At the LDA level, orthorhombic Hg2Zn2STe3 [Pmmm] shows a computed band-gap energy of 0.0 eV. According to PBEsol, CaSnCl6 [R-3] has a G_VRH of 12.18 GPa, a Young's modulus (Voigt–Reuss–Hill average) of 30.52 GPa, an elastic stiffness constant C11 of 33.50 GPa, an elastic stiffness constant C12 of 7.94 GPa and an elastic stiffness constant C13 of 16.22 GPa. According to MACE-MPA-0 (machine-learned potential), Ru7Al [P-6m2] has an E_form of -0.1 eV atom⁻¹. At the r²SCAN level, orthorhombic La4Sc4Ge4CN [Cmmm] (uniaxial [100] strain of +0.8%) shows a longest Sc bond length in the first coordination shell of 2.246 Å and an average strain perpendicular to the loading direction of -0.131 %.